Simulation summary

formula	space group	system	observed	method	remark	result
Pd₃Ni₇	P6̄m2	Zn_Ni center (site 4 of 4), with 14.3% zinc	-	BEEF-vdW	-	density of states within about 0.4 eV of the Fermi level 1.384 states/eV per atom; spin polarisation near the Fermi level -52.96 %; net spin moment of the cell 3.795 μB; largest spin moment on one atom 0.750 μB
theta-Al₂O₃	C2/m	-	Al2O3 (corundum (α), R-3c): formation enthalpy -399.09 kcal/mol (298 K)	r2SCAN	-	formation energy -3.4 eV/atom
Gd₃CoAlS₇	P6₃	V_S⁰ center (site 3 of 3), calculated in a cell of 24 atoms	-	HISS	-	theoretical widest gap near the Fermi level 1.619 eV; theoretical gap between filled and empty levels 1.619 eV; net spin moment of the cell 46 μB; largest spin moment on one atom 7.018 μB
BaCaAs2	P-6m2	-	-	PET-OMAD-S (machine-learned potential)	-	bulk modulus 40 GPa
CsTi₅Se₈	C2/m	-	-	r2SCAN	-	lattice constant a 19.13 Å; lattice constant b 3.652 Å; lattice constant c 9.253 Å
AgAl	R-3m	Cd substituting for Al (next to 3 Ag and 9 Al), 1 in 16	-	r2SCAN	-	lattice constant a 2.940 Å; lattice constant c 53.48 Å; mean distance from the doped site to its 12 nearest neighbours 2.894 Å; change in volume per atom 1.080 %
Cu₂P	-	(111)-oriented film, thickness ≈ 12 Å, Au substituted for the outermost Cu	-	HISS+SOC	-	theoretical band gap 0.0 eV
YB₆	Pm3̄m	C_B center, sublattice concentration 1/24	-	r²SCAN+SOC	-	density of states within about 0.4 eV of the Fermi level 0.123 states/eV per atom
InGa3Al2As6	P1	Sn substituting for In, 1 in 4	-	r2SCAN	doubtful	substitution energy 1.2 eV
PrFe4As12	Im-3	neutral Fe interstitial, 34-atom cell, from the pure elements	-	vdW-DF2	doubtful: it includes the strain energy of another functional's geometry	formation energy 2.5 eV
PtTeSeS₃	P1̄	-	-	r²SCAN+rVV10	-	bulk modulus 36 GPa
Li5CuO4	C2/m	Cd substituting for Cu, 1 in 7	-	BEEF-vdW	-	theoretical gap between filled and empty levels 0.406 eV
Cu2IrBr6	R-3	-	-	r²SCAN+D3(BJ)-ATM	-	net magnetic moment 0.1 μB/atom
CaCdOS	Pmm2	-	-	r2SCAN	doubtful: the cell and its end members may not have kept one structure	energy of mixing from Ca2OS and Cd2OS in the Pmmn structure -12.42 meV/atom
CuCr₅Se₈	I4̄m2	V_Se⁰ center (next to 3 Cr and 1 Cu), 28-atom cell, chemical potentials of the pure elements	-	MACE-MPA-0 (machine-learned potential)	-	formation energy 2.3 eV
Hg₂PoTe	P4/mmm	-	-	PBEsol	-	density of states within about 0.4 eV of the Fermi level 0.525 states/eV per atom; energy of mixing from HgPo and HgTe in the Fm-3m structure 6.460 meV/atom
sigma-Ni₂P₂O₇	P2₁/c	-	-	HISS	not the ground state	net magnetic moment 0.4 μB/atom
Mg₄PtSi₂	R3̄m	(112̄0)-oriented surface, 11.0 Å thick	-	MVS	-	theoretical band gap 0.0 eV
Rb2Li2ZrTe4	C2	neutral Li vacancy (site 2 of 2), 36-atom cell	-	HSE06	doubtful: the moment doesn't fit the electron count, so bands are partly filled on this k-mesh	theoretical widest gap near the Fermi level 2.149 eV; theoretical gap between filled and empty levels 0.000 eV; net spin moment of the cell 0.504 μB; largest spin moment on one atom 0.072 μB
Ti6CoGa2	P-62m	-	-	PET-OMat-S (machine-learned potential)	-	bulk modulus 119 GPa
Ti₄SiC₂Sb	P6̄m2	Sb_Ti⁰ center (site 1 of 2), 32-atom cell, chemical potentials of the pure elements	-	BEEF-vdW	-	formation energy 5.0 eV
La₃Mn₂N₅	Immm	-	-	PBEsol	not the ground state	bulk modulus 162 GPa
Be₃CdZn₃S₇	R3m	V_S⁰ center (site 6 of 7), calculated in a cell of 42 atoms	-	TM	-	theoretical widest gap near the Fermi level 2.054 eV; theoretical gap between filled and empty levels 2.054 eV
chalcopyrite CuAlSe₂	-	As_Cu center, sublattice concentration 1/10	undoped CuAlSe2 (chalcopyrite, I-42d): band gap 2.7 eV (298 K)	LDA	-	theoretical widest gap near the Fermi level 0.759 eV; theoretical gap between filled and empty levels 0.759 eV